Computed values

With r2SCAN+rVV10, we obtain for antipolar orthorhombic (Pbca) ZrO2 co-doped with 6.25 cat.% Sc and 6.25 cat.% V (σ = 0, single SQS configuration, Zr28Sc2V2O64) an effective coordination of O atoms of 3.4 and an average bond distance of O to its bonded neighbors of 2.120 Å.
With HISS, we obtain for Be_{Ga}-F_{N} in GaN (total spin moment of 1 μB in the 0 charge state and 0 μB in the -1 charge state) (remark: one charge is never the lowest (negative U)) a configuration-coordinate difference ΔQ between the q = 0 and q = -1 equilibrium geometries of 3.75 amu^½ Å and a largest atom displacement on changing charge state, 0/-1 of 0.33 Å.
Calculations on the aqueous oxidation of the Si-Si bond of Si(OH)-Si at a corner of a ten-atom cage cut from silicon and capped with H, as on a (111) face (a cluster model of silicon) by H2O2 with HF (3 further explicit waters, etchant at 1 mol/L, its parts already together, multistep oxidation) with ωB97M-V/SMD//B3LYP-D4 (remark: this method missed its lab check) yield an electronic energy change on forming the reactant complex from the isolated reactants of -33.3 kJ mol⁻¹, an Eel(TS1) − Eel(separated reactants) for Si–O bond formation with 3 H transfers of 41.2 kJ mol⁻¹, an electronic energy of the intermediate adduct with respect to the isolated reactants of 30.2 kJ mol⁻¹, an electronic energy of the second transition state relative to the separated reactants (Si-O forms, Si-Si breaks, O-O breaks and 3 H transfers) of 55.8 kJ/mol and an electronic energy of the product complex relative to the isolated reactants of -541.3 kJ mol⁻¹.
Calculations on the reaction Si-C + HCl → Si-Cl + H-C of one molecule with one Si-C bond in amorphous Si-O-C network in which 9% of the atoms are C and none are H (model stoichiometry Si42C10O64) (single typical site, bond length 1.89 Å, target Si coordination: 2 O and 2 C, leaving C coordination: 4 Si, angles to the bond at C: 84°, 103°, 112°) with transition-state theory on r2SCAN+rVV10 (remark: not checked against measurements; the glass is a bond-switching model; other bonds change too; may be several orders of magnitude too high; rough, as the saddle's unstable mode wasn't resolved; no tunnelling or back reaction) yield an intrinsic rate constant at 25 °C with the molecule in place at the bond (log10 of the value in s⁻¹) of -33.0 and a lg r at 25 °C (reaction frequency r per bond in s⁻¹, gas uptake equilibrated at 1 bar) of -67.5.
With r2SCAN, we obtain for an O atom (bonded to 2 In and 2 Zn; to 2 In and 1 Zn without the defect; 3.48 Å from the defect) at interstitial H (charge -1; as a hydroxyl; nearest metals Zn at 2.5 Å, In at 2.5 Å, Zn at 2.5 Å, In at 2.9 Å and Zn at 3.1 Å) in amorphous In-Zn mixed oxide with a molar In-to-Zn ratio of 2:1 (remark: such values missed their lab check; a learned potential made the glass; it may ionize in a larger cell; metals trap two of the electrons, and in HSE06 such forms are almost never as stable as charge +1) a ¹⁷O quadrupole coupling constant (C_Q) of -4.25 MHz and an electric field gradient asymmetry parameter of 0.67.
With ωB97M-V/SMD//B3LYP-D4, we obtain for the third saddle point along the aqueous-phase hydrolysis of the Si-N bond of the Si(NH2)2(OH)-NHSiH3 cluster (silicon nitride model) (6 further explicit waters, in pure water, associative path; at this point: 2 H transfers) a Si-N Wiberg bond order (bond to the leaving group) of 0.76, an IAO charge on the central Si atom of 1.76 e and a charge of the departing N atom in the intrinsic atomic orbital basis of -1.18 e.
With PBEsol ΔSCF on r2SCAN+rVV10 geometries, we obtain for a C atom (in a molecule with no bond to the surface; bonded to 2 H, N and C) of intact adsorbed HNEtMe on am-SiO2 with a surface OH concentration of 4.1 per nm² (surface coverage 0.69 nm⁻²) (remark: not checked against measurements; one small patch, and a learned potential made the glass; the surface is metastable, as it has a lower form; at best metastable, as a reacted form is lower) a core-level C 1s binding-energy shift (relative to C bonded to 2 H, N and C in gaseous HNEtMe) of 0.05 eV.
Calculations on RhSi (space group P2_13, #198) (B20 structure, uniaxial tension along [100]) with r2SCAN yield a ΔV/V0 at 1% tensile strain of 0.3 %, a ΔV/V0 at 2.5% tensile strain of 0.8 %, a ΔV/V0 at 3.8% tensile strain of 1.3 %, a ΔV/V0 at 4.4% tensile strain of 1.5 %, a ΔV/V0 at 5% tensile strain of 1.8 % and a ΔV/V0 at 5.4% tensile strain of 2.0 %.